monoclinic SnTiZrPb3O9 (space group Cm) | r²SCAN | E_f: -2.3 eV atom⁻¹